Simulation summary

trigonal TaFeCo4 (P3m1, No. 156)
functional: r²SCAN
crystal density: 10.66 g/cm3
formation energy ΔEcp relative to the most competing phases: 100 meV atom⁻¹
cohesive energy of the solid: 5.30 eV/atom
total DOS at the Fermi energy: 0.50 per eV per atom

CaScHf4Pt4Cu2Sn5Sb (P3m1)
functional: r²SCAN
crystal density: 10.49 g/cm3
formation energy ΔEcp relative to the most competing phases: 34 meV atom⁻¹
cohesive energy of the solid: 5.42 eV/atom